According to PBEsol, interstitial C in a TiN(001)/m-ZrO2(010)/TiN(001) stack with an excess of 5.5 O per nm² (separation of 1.3 Å from the electrode's top atomic plane facing interface 1, areal concentration 9.2×10¹³ cm⁻²) (remark: one site in one model) has a Bader electrons gained by the electrode from the defect of 1.50 and a carbon Bader charge of 1.89 e.
According to LAK, a vacant O site in a metal–insulator–metal structure of orthorhombic Hf0.5Zr0.5O2 and (111)-oriented TiN electrodes with 5.6 extra O atoms per square nanometer (1.3 Å from the outermost electrode layer at interface 2, site with 3 Ti + 1 Zr nearest neighbours, areal density 6.3×10¹³ cm⁻²) (remark: one site in one model) has a Bader electrons gained by the electrode from the defect of 0.79.